At the PBEsol+DMFT level, a (001)-oriented surface of Mo2IrNiGe2 (molybdenum iridium nickel germanide) (space group P-4m2) (18.9 Å film) shows a largest lasting moment of a d shell in the paramagnet of 0.817 μB, a largest instantaneous moment of a d shell of 1.940 μB and a mass enhancement of the quasiparticles of 1.565.